DFT results

We ran r²SCAN+rVV10 on the reaction OH* + EtSH → SEt* + H2O (surface group's replacement) on hydroxylated monoclinic ZrO2(-111), with 4.5 bridging OH per nm² (1.33 nm² cell) (remark: not checked against measurements) and found that its binding energy before reaction (negative if bound) is -0.93 eV. We ran HSE06 on a substitutional Y impurity at the Hf site in o-HfO2 [Pca21] (overall spin moment 2 μB when the defect charge is +1, 1 μB when it is 0) (remark: the same atoms are lower as another defect; such energies were too low in their lab check) and found that its Eem^vert (e⁻ capture, initial q = +1) is 4.24 eV and its vertical excitation energy from the VBM to the defect level, initial charge state +1 is 1.85 eV. When an O atom (bonded to 1 In, 1 Ga and 1 Zn; 3.85 Å from the defect) at interstitial H (charge -1; as H on metal; nearest metals Zn at 1.8 Å, Zn at 2.0 Å, Ga at 2.0 Å, Ga at 2.8 Å and Zn at 3.1 Å) in amorphous InGaZnO4 generated with a cooling rate of 3 K/ps is calculated with LAK on r²SCAN geometries (remark: such values missed their lab check; a learned potential made the glass; usually not the lowest form at this charge), the ¹⁷O quadrupolar coupling constant C_Q is 3.87 MHz. We ran RPBE on rescaled r²SCAN geometries on a free-standing 0.46 nm thick (111) film of W [Im-3m] (5 atomic layers) (remark: not checked against measurements) and found that its formation energy per atom relative to the parent bulk crystal at 0 K is 1.464 eV atom⁻¹ and its excess energy per unit nominal surface area at 0 K is 3.31 J/m². When an isolated Sb⁰–Ir⁰ atom pair (lowest potential curve found, separated-atom asymptote set to zero) is calculated with scalar-relativistic r²SCAN (remark: not checked against measurements; lacks spin-orbit coupling, which matters here), the interatomic potential at 1.8 Å is 4.309 eV, the interatomic potential at 2 Å is -1.243 eV and the interatomic potential at 2.2 Å is -2.874 eV. We ran r²SCAN+rVV10 on C-for-N substitution at the (21-30) 180° domain wall of wurtzite-structure AlN (IDB*-type domain wall, kink period 2½ cells, stepping by propagation of existing kinks, biaxially strained +2% normal to the polar direction, charge -1, one defect for every 82 Å² of wall) and found that its shortest bond distance around C at the energetically preferred domain-wall site is 1.90 Å, its Bader atomic charge of C in the minimum-energy configuration at the domain wall is -3.10 e, its shortest carbon bond in the energetically preferred domain is 1.91 Å and its QB(C), lower-energy domain is -3.09 e. When a substitutional Y impurity at the Te site in alpha-O2Te is calculated with DD-RSH-CAM (remark: the host's gap may be too wide; this method missed its lab check), the charge-state transition level (3+/2+) referenced to the VBM is 0.57 eV and the charge-state transition level (3+/2+) under the CBM is 4.36 eV. We ran rev-vdW-DF2 on crystalline W(C2HF6P)(CO)5 (C2HF6P SMILES: FC(F)(F)PC(F)(F)F) (molecular solid crystallizing in P-1, primitive cell containing 2 formula units) (remark: this method missed its lab check on differences between like compounds; probably too high, as the crystal has no thermal expansion or disorder; a very soft mode may overstate the entropy and pressure) and found that its Δ_subS at 298 K and 1 bar is 249 J/(mol K). We ran r²SCAN+rVV10 on Si(nPr)(OMe)3 adsorbed on TiN(111), with a full layer of O in the places of the next N, and H on one O in three (coverage 0.62 × 10¹⁴ cm⁻², molecular state) (remark: an idealized termination) and found that its Bader charge on the adsorbate (net, positive for electron loss) is 0.06 e and its change in work function on adsorption (ΔΦ) is -0.40 eV. We ran RPBE//rev-vdW-DF2 on the reaction Al(Cp)* → Al* + (Cp)* on Al-terminated γ-TiAl(110) (remark: this method puts whole depositions too far uphill) and found that its reaction energy with each species adsorbed separately is 1.01 eV. When a B atom (in C2H6B; bonded to 2 C, and to Si of the surface) of reacted BMe3 (split into C2H6B (on Si) and CH3 (on Si)) on adsorbate-free Si(100) with buckled Si-Si dimers in a p(2×2) arrangement (0.85 nm⁻² coverage) is calculated with HSE06 ΔSCF on r²SCAN+rVV10 geometries (remark: not checked against measurements; other products may be lower; less sure, as electrons probably drifted into a level that the hole pulls down), the core-level B 1s binding-energy shift (relative to B bonded to 3 C in gaseous BMe3) is -1.51 eV. When the B–F complex (B_{Si}–F_{O}) in α-quartz O2Si (charge 0, C1 symmetry, atom: the defect's B, with 3 O as neighbours) is calculated with r2SCAN, the on-site IFC along the stiffest principal axis (rest of the lattice fixed) is 51.5 eV/Å², the intermediate principal value of the onsite force-constant tensor Φii (all other atoms clamped) is 49.6 eV/Å² and the self-force constant along the softest principal axis with the rest of the lattice frozen is 13.2 eV/Å². We ran PBE0-D3(BJ) on the gas-phase reaction Zn(NH2)(NMe2) → Zn(NH2) + NMe2 and found that its length of the Zn-N bond to the dissociating ligand before dissociation is 1.791 Å, its summed Wiberg-Mayer bond order to the departing ligand is 0.52, its k_rel (relaxed force constant) of the bond undergoing dissociation is 366 N/m, its net charge on the dissociating ligand in the undissociated reactant from Bader analysis is -0.54 e and its electronic bond dissociation energy without fragment relaxation is 291 kJ/mol. We ran HSE06 on H substitutional at the Se site of freestanding single-layer 1T-PtSe2 (remark: the spin is unsure; may be a broken-symmetry spin state; such sites, shapes and spins missed their lab check) and found that its N_↑ − N_↓ (q = -1) is 0.0 Bohr magnetons. When an In atom (with a share of the trapped electrons; neighbours O at 2.03, 2.18, 2.18 and 2.39 Å; nearest metal In at 2.83 Å; 1.65 Å from the defect) at an O vacancy (charge 0; the missing O was bonded to 3 In; nearest metals In at 1.6 Å, In at 2.0 Å, In at 2.3 Å, In at 3.6 Å and In at 3.6 Å) in a-InZnO (In:Zn = 2:1) is calculated with HSE06 on r²SCAN geometries (remark: such values missed their lab check, which had only other elements; a learned potential made the glass; it may ionize in a larger cell), the indium-115 quadrupolar coupling C_Q is -256 MHz and the EFG asymmetry parameter η is 0.51. When W in place of one Mo atom 4.6 Å below the Mo/Si-terminated tetragonal MoSi2(110) surface is calculated with rev-vdW-DF2 (remark: this method missed its lab check on pure metals), the E_f(W_Mo) with respect to solid W and Mo is 0.44 eV. When Cu2GeLi [Fm-3m] is calculated with RPBE (remark: not checked against measurements), the ballistic conductance per unit area across the (001) plane is 0.775 ×10¹⁵ S/m², the ballistic conductance per unit area across the (110) plane is 0.749 ×10¹⁵ S/m², the ballistic conductance per unit area across the (111) plane is 0.762 ×10¹⁵ S/m² and the direction-averaged specific Sharvin conductance is 0.761 ×10¹⁵ S/m². When Vac_{Cu}-mediated Ge_{Cu} diffusion in fcc Cu (path: the lowest for long-range travel) is calculated with r2SCAN, the E_mig is 0.80 eV. We ran r²SCAN-D4//ωB97X-D3(BJ) on the reactant complex of the gas-phase reaction Si(CH3)2(N(CH3)2)2 + cyclo[OSiH2OSiH2OSiH2] → Si(CH3)2(N(CH3)2)(OSiH2OSiH2OSiH2N(CH3)2) (singlet; second reactant: a molecular model of a siloxane ring of three Si; surface modeled: silica) (remark: not checked against measurements) and found that its ΔH(298 K) relative to separated reactants is -17.6 kJ/mol. When a C atom (bonded to 3 H and C; 3.8 Å above the adsorbate-free surface's top heavy atom) of intact adsorbed acetylacetone (enol) on Mo(110), with half a layer of O in threefold hollows (2×1) (coverage 0.89 per nm²) is calculated with RPBE ΔSCF on r²SCAN+rVV10 geometries (remark: its lab check passed, but had no case like this; at best metastable, as a reacted form is lower; the hole is probably overscreened in this small cell), the C 1s BE (vs. EF, one-point calibration to experiment) is 285.64 eV. We ran LC-ωPBE-D3(BJ)/SMD//B3LYP-D4 with no outer waters on the aqueous equilibrium [Ge(OH)4] + C2H5NO2 ⇌ [Ge(C2H4NO2)(OH)3(H2O)] (ligand, in any protonation state: glycinate) (remark: not checked against measurements, and ωB97M-V/SMD's mean absolute error on binding constants is 8.1 log units) and found that its log10(Keq) at T = 25 °C is -3.3. We ran r2SCAN on a substitutional Re impurity at the Ta site in theta-NTa (remark: not checked against measurements) and found that its relaxation volume is -2.2 Å^3, its slope of the defect formation energy versus biaxial strain in the (001) plane (tensile positive) is 67 meV/% and its ∂E_form/∂ε for [100] uniaxial loading with free lateral relaxation, tensile strain positive is 24 meV/%. When the reaction SiHCl3(g) + H* → SiHCl2* + HCl(g) (exchange with a surface group; the two bonds swap partners) at a surface Ge atom next to Ge on H-terminated Si(001)-(2×1) (2.36 nm² supercell) is calculated with transition-state theory on HSE06-D3(BJ)//r²SCAN+rVV10 (remark: not checked against measurements), the log10(k/s⁻¹) from the adsorbed state at 800 °C is 4.6 and the log10(k/s⁻¹) from the adsorbed state at 1000 °C is 5.9. We ran B2GP-PLYP-D3(BJ)//ωB97X-D3(BJ) on dissociative ionization of gas-phase SiF2ClI by electron impact to give SiF2Cl⁺ + I + 2e⁻ (remark: not checked against measurements) and found that its 0 K thermochemical threshold energy is 11.80 eV.